Q: What does PET-OMat-S (machine-learned potential) give for FeCo2Rh [#62] (remark: without LO-TO splitting)?
A: The maximum zone-center phonon frequency (no LO-TO splitting) is 253 1/cm.

Task: estimate the r²SCAN+rVV10 result for SbInPAs [#160] (at 1 GPa).
Answer: V/N 29.2 Å^3/atom

Q: What does LDA give for Sc2C [#164] (at 8 GPa)?
A: The mean density of states in a window of roughly ±0.2 eV centred on E_F is 0.883 states/eV per atom and the average Fermi velocity is 2.032 10⁵ m/s.

Task: estimate the r2SCAN result for CSe2 [#136] (at 4 GPa).
Answer: calculated minimum vertical band gap 1.807 eV